{"formula": "Ni5LiP", "sg": "P4/mmm", "xc": "r²SCAN", "net magnetization [μB/atom]": 0.16}